{"compound": "the aqueous cleavage of the Si-N bond of Si(OH)3-NHSi(CH3)3 (a cluster model of SiCN) by water (helped by H3PO4)", "system": "3 further explicit waters, etchant at 1 mol/L, associative path", "method": "ωB97M-V/C-PCM//B3LYP-D4", "remark": "this method missed its lab check; the change with temperature is unreliable; ωB97M-V's Si-N barriers are far below those from measured etch rates", "log10 of the Eyring rate constant per bond (s⁻¹) at 80 °C and 1 M etchant": 6.3, "log10 of the Eyring rate constant per bond (s⁻¹) at 160 °C and 1 M etchant": 5.4}
{"compound": "Cu substituting for Si at the tetragonal MoSi₂(110)/N-terminated TiN(111) coincidence interface", "system": "most stable site, one solute atom per 0.71 nm², matched at 4:9 surface cells, rotated by 0.1°, TiN strained by 0.9% and 0.6%", "method": "DFT-r2SCAN", "remark": "an idealized interface, with no sites tried inside the TiN", "nearest N neighbor distance of the Cu solute [Å]": 2.00, "nearest Si neighbor distance of the Cu solute [Å]": 2.26, "nearest Mo neighbor distance of the Cu solute [Å]": 2.60, "nearest Ti neighbor distance of the Cu solute [Å]": 2.73, "net Bader charge of the Cu solute [e]": 0.18, "Voronoi volume of the Cu solute [Å3]": 12.8}
{"compound": "AB-type Co-on-Co(0001) thermal ALD (A = Co(acac)2, B = HCOOH)", "system": "doses: 10 Pa for 2 s then 100 Pa for 10 s, with 5 s purges, acac: acetylacetonate", "method": "a mean-field microkinetic model on RPBE//rev-vdW-DF2 (worse than guessing on published processes)", "remark": "this model missed its lab check; the model has no sink for the precursor's carbon, so any that stays limits growth; saturation is unsure, as dense layers rebuild the surface; no growth of Co; that may be false, as this functional puts deposition too far uphill", "net Co gain per ALD cycle at a substrate temperature of 100 °C [atoms/nm²]": 0.00, "net Co gain per ALD cycle at a substrate temperature of 200 °C [atoms/nm²]": 0.00, "net Co gain per ALD cycle at a substrate temperature of 300 °C [atoms/nm²]": 0.00, "net Co gain per ALD cycle at a substrate temperature of 400 °C [atoms/nm²]": 0.00}
{"compound": "vacant O site with Cl introduced at the defect near the boundary between HfO₂ and (001)-oriented Si", "system": "0.3 Å into the amorphous HfO2 from interface 1, the upper (001) face of Si against HfO2", "method": "DFT-r2SCAN", "remark": "one site in one model; shallow levels aren't counted; the defect moves or rebonds away from this site; includes a wider rearrangement of the stack", "stable defect charge state q from VBM to CBM of Si [e]": 1}